Simulation summary

InGaN2 (R3m, no. 160), +2% (0001) biaxial strain | PET-OMAD-S (machine-learned potential) | V/N: 13.8 A^3/atom
Ta2NiAl3 (R-3m, no. 166) | DFT-PBEsol | C33: 372.9 GPa | C44: 126.3 GPa | intraband plasma frequency ω_p (isotropic average): 3.467 eV | ħω_p,ab: 3.290 eV | c-axis Drude plasma frequency: 3.797 eV | (ρλ)_avg over directions: 15.85 10⁻¹⁶ Ω m²
RbTlO (R3m, no. 160) | DFT-HSE06 | calculated VBM–CBM gap: 1.91 eV
V5Fe (P4/mmm, no. 123) | MS2 | mean density of states in a window of roughly ±0.2 eV centred on E_F: 0.984 states/eV per atom
YZnAs (P-6m2) | DFT-r2SCAN (remark: doubtful) | intraband plasma frequency ω_p (isotropic average): 2.402 eV | ħω_p,ab: 2.429 eV
BaCrNiAs2 (I-4m2, no. 119), +2.4% (100) biaxial strain | PET-OMat-S (machine-learned potential) | elastic strain energy: 8.604 meV atom⁻¹ | average in-plane normal stress (+ tensile, − compressive): 2.635 GPa
Cr2InB2 (Cmmm) | PBEsol+SOC | mean density of states in a window of roughly ±0.4 eV centred on E_F: 0.739 states/eV per atom
Ti2BiAs3 (Fmm2, no. 42) | DFT-r2SCAN | V/N: 18.8 A^3/atom